Simulation summary

* fluorinated monoclinic HfO₂(1̄11) at a coverage of 18.3 F nm⁻², one impact of a neutral 35 eV Ar atom, incident along the normal, aimed at a point 0.1 Å from the highest Hf atom, on a line that passes 0.54 Å from F 1.8 Å above the top and 0.10 Å from Hf at the top, slab at 0 K, depths below the host's highest atom, negative above it: r2SCAN molecular dynamics (remark: one trajectory, not a mean) kinetic energy of the projectile (at 36 fs) 5.92 eV, kinetic energy of the projectile (at 49.5 fs) 3.65 eV, kinetic energy of the projectile (at 78.9 fs) 4.38 eV, kinetic energy of the projectile (at 106.6 fs) 4.89 eV, kinetic energy of the projectile (at 146.3 fs) 4.99 eV, kinetic energy of the projectile (at 172.2 fs) 4.98 eV